Computed values

Vacancy-assisted iron migration in hafnium diboride (P6/mmm) (replacing hafnium, with a hafnium-site vacancy as its partner) was studied in r2SCAN, where its Bader charge on Fe at the saddle point equals 0.53 e, its magnetic moment of Fe at the transition state equals 2.74 μB, its transition-state relaxation volume equals 0.0 Å3, its minimum Fe-B distance at the transition state equals 2.26 angstrom and its minimum Fe-Hf distance at the transition state equals 2.57 angstrom.
an extra Fe atom in organosilicate glass (SiCOH) with two methyl groups to three Si (charge +1, mean over cells' lowest sites) was studied in r2SCAN (remark: the glass is a bond-switching model), where its Fe Bader charge equals 0.84 e and its total magnetization equals 3 μB.
Fe_i diffusion in dimolybdenum carbide (Pbcn) (a < c < b) was studied in r2SCAN, where its Bader charge of Fe in the lowest-energy configuration equals -0.13 e, its magnetic moment of the iron atom in the minimum-energy configuration equals 1.88 μB, its relaxation volume in the lowest-energy state equals 12.0 Å3, its nearest iron-carbon separation in the lowest-energy state equals 2.21 angstrom and its nearest iron-molybdenum separation in the lowest-energy state equals 2.33 angstrom.
A Fe atom (in C4FeO4; bonded to 4 C, and to N of the surface) of the adsorbed product of the step Fe(CO)5 → Fe(CO)4* + CO on β-Si3N4(0001) surface with 6.0 NH2 and 6.0 NH groups per nm² (coverage = 0.67/nm2) was studied in r2SCAN on r2SCAN+rVV10 geometries (remark: the product may have lower forms; less sure, as electrons probably drifted into a level that the hole pulls down), where its atoms-in-molecules (AIM) charge on Fe with the core vacancy present and its charge counted equals 0.75 e and its change in adsorbate Bader electron population from the ground state to the core-hole state (overestimates electron transfer) equals 0.21.
Within r2SCAN, a Fe_Al center in Ru2Al3 (I4/mmm) (lowest-energy inequivalent site) is found to have a net Bader charge of iron of 0.52 e, a local magnetic moment on Fe of 3.07 μB, a defect relaxation volume of -0.8 Å3, a closest Fe-Ru contact of 2.63 angstrom and a closest Fe-Al contact of 2.78 angstrom.